Simulation summary

Ca2OsH6 (space group Fm-3m) by r2SCAN+SOC => mean electron effective mass 0.74 m_e
beta-lithium aluminum oxide by PBEsol => mean electron effective mass 0.46 m_e
K10Au2AsP3 (space group P3m1) by PBEsol => mean electron effective mass 0.27 m_e
CdTeMoO6 (space group P-421m), sheet, 2 layers by r2SCAN+D3(BJ)-ATM => mean electron effective mass 1.10 m_e
monoclinic InGaBAl3N6 (space group Cm) by PBE (remark: doubtful: the cells may differ in a second way, such as a distortion that only some of them made, so their differences needn't come from the stated change) => mean electron effective mass 0.27 m_e
monoclinic Zr3Si2GeN8 (space group C2) by PBE => mean electron effective mass 0.71 m_e
cubic lanthanum yttrium aluminum oxide (LaY3Al4O12) (space group Im-3m) by PBE => mean electron effective mass 0.50 m_e
hexagonal boron nitride (space group P-6m2) by rev-vdW-DF2 => mean electron effective mass 0.85 m_e